At the DFT-r2SCAN level, cubic TaHf3O(100) in Pm-3m shows a specific surface energy of 1.95 J/m2.

At the DFT-r2SCAN level, cubic Al12Zr12C4S in F-43m (no spin) shows a mean atomic volume of 16.7 A^3/atom.

According to DFT-r2SCAN, tetragonal Rh2HoGe2 in I4/mmm has a formation energy per atom of -0.95 eV/atom.

According to DFT-r2SCAN, monoclinic USbSe4 in C2/m has a rigidity modulus of 11 GPa and an elastic modulus of 29 GPa.

At the DFT-r2SCAN level, CsCl-type IrTm(110) shows a workfunction of 3.94 eV.

According to DFT-r2SCAN, LaPr3Co8Sb8 in P4/mmm has a mean atomic volume of 20.3 A^3/atom.

At the DFT-r2SCAN level, rhombohedral Sn23Rh36Ru in R3 shows a bulk modulus of 162 GPa.

According to r2SCAN+rVV10, orthorhombic SnK4Se4(011) in Pnma has a specific surface energy of 0.26 J/m2.

At the r2SCAN+U level, orthorhombic Mo11W12VO48 in Cmmm shows a formation energy per atom of -2.13 eV/atom.

According to DFT-r2SCAN, orthorhombic SnMgPr in Pnma (remark: 4f moments left out) has a magnetic moment per atom of 0.23 Bohr magnetons per atom.

According to DFT-r2SCAN, the (211) surface of NdPd2Ge in Pnma has a specific surface energy of 1.19 J/m2.

According to r2SCAN+rVV10, monoclinic cerium carbodiimide in C2/m has a ρ_calc of 4.21 g cm⁻³, a ΔE vs. competing phases of -82 meV atom⁻¹ and a cohesion energy of 6.41 eV/atom.

According to DFT-r2SCAN, tetragonal Ga2CuTa in P4/mmm has a rigidity modulus of 85 GPa and an elastic modulus of 218 GPa.

According to DFT-r2SCAN, monoclinic Y2O4(11-1) in C2/m has a CBM depth below vacuum (semi-local functional) of 1.49 eV and an ionization potential (semilocal DFT) of 5.85 eV.

When BaTiO3 (P4mm) is measured, the bulk modulus is 162 GPa. According to DFT-r2SCAN, 6H-barium titanate has a bulk modulus of 156 GPa.

According to r2SCAN+rVV10, WAs2Te2O10 in C2/c has a formation energy per atom of -1.39 eV/atom.